According to r2SCAN+rVV10, a slab model of the tetragonal Hf$_{0.5}$Zr$_{0.5}$O$_2$ (100) surface (P42/nmc, free-standing, 8 cation layers) (indexed on a 3.6 × 3.6 × 5.2 Å cell, Hf and Zr in alternate planes, with 1 × (O added as a peroxide) on each face per 37 Å² cell) (remark: not checked against measurements; it may have no barrier to the lower form; only metastable) has a surface energy (mean of both faces, relative to the crystal and free O2 at 0 K) of 1.9 J/m2, an energy relative to the bulk monoclinic (P21/c) phase and free O2 at 0 K of 640.1 meV per cation, an energy above the lowest structure found for this film of 82 meV per cation and a magnitude of the difference between its faces' vacuum levels of 0.03 eV.

According to r2SCAN on r2SCAN+rVV10 geometries, a free-standing (211) film of 5 cation layers cut from antipolar orthorhombic (Pbca) ZrO2 (indexed on a 10.1 × 5.3 × 5.1 Å cell, with 4 × (O replaced by 2 F) on each face per 91 Å² cell) (remark: not checked against measurements) has a surface energy (mean of both faces, relative to the crystal and free HF and H2O at 0 K) of -0.3 J/m2, an energy relative to the bulk monoclinic (P21/c) phase and free HF and H2O at 0 K of -43.7 meV per cation, an energy of the crystal that it was cut from relative to the bulk monoclinic (P21/c) phase of 39.8 meV per cation, an energy change from the bare film (per O replaced by 2 F, taking up HF and giving off H2O, negative if favorable) of -2.184 eV and a magnitude of the difference between its faces' vacuum levels of 0.00 eV.